Cu2GaCl6 (C2/m, #12) by r2SCAN+U+rVV10 → magnetic moment 0.00 μB per atom